Computed values

| Compound | Case | Functional | Remark | Hf 4f7/2 BE shift from the substrate signal [eV] | Initial-state contribution to the substrate-referenced hafnium 4f7/2 binding-energy shift [eV] | Final-state term of ΔE_B(Hf 4f7/2) relative to the substrate peak [eV] |
|---|---|---|---|---|---|---|
| bare (-111) surface of monoclinic HfO2 | surface Hf atom (bonded to 6 O, and to N of the adsorbate; 0.8 Å below the adsorbate-free surface's top heavy atom) beside the adsorbed product of the step SiH2(NEt2)2 → SiH2(NEt2)* + NEt2*, coverage 0.76 per nm² | r²SCAN ΔSCF on r²SCAN+rVV10 geometries | its lab check passed, but had no case like this; the product may have lower forms; less sure for a transition metal in a compound | -0.35 | -0.29 | -0.06 |